Computed values

Compound; Symmetry; Theory; Calculated minimum direct band gap [eV]
In2 N4 Sc1 Y1; P4/mmm; r2SCAN; 0.496